First-principles data

## SrRh6As4 (P-6m2, No. 187), Sb_As (9-fold site), on 1 of 12 sublattice sites
SevenNet-0 (machine-learned potential) results
energy of substitution: 0.16 eV